DFT results

CH3NH adspecies on the Al termination of Ni2Al3(10-11)
functional: rev-vdW-DF2
minimum adsorbate–surface N–Al distance: 2.02 Å
C–H bond distance in the adsorbate: 1.10 Å
C–N bond distance in the adsorbate: 1.48 Å
N–H bond distance in the adsorbate: 1.03 Å

CH3CH(CH3)NH adsorbed on Al/Cu-terminated η2-CuAl(001) (axes b < c < a)
functional: rev-vdW-DF2
minimum adsorbate–surface N–Al distance: 2.05 Å
length of the C–C bond in the adsorbed state: 1.53 Å
C–N bond distance in the adsorbate: 1.49 Å